1. tetragonal spinel zinc germanate: DFT (r2SCAN) electron band mass 0.27 m_e
2. trigonal Ca2MgO3 (P-3m1, #164): DFT (r2SCAN) band-gap shift per unit pressure -4.9 meV/GPa, calculated dE_g/d ln V 0.63 eV, bulk modulus B 129 GPa
3. cubic Y4Ru7Ge6 (Im-3m, #229): DFT (r2SCAN) formation enthalpy -0.6 eV/atom
4. triclinic HoWO4Br (P-1, #2): DFT (r2SCAN) electron band mass 1.70 m_e